Simulation summary

Within r2SCAN meta-GGA, LaCo6Si4 (space group P-6m2) is found to have an electron occupation of the 3p subshell per silicon atom of 2.9 and a Si 3p-band center vs. E$_{F}$ (occupied states) of -4.15 eV.